[r2SCAN] Au2HfAl (Fm-3m): total magnetic moment per atom = 0.00 μB/atom
[r2SCAN] magnesium fluorozirconate (Fm3̄m, no. 225): total magnetic moment per atom = 0.00 μB/atom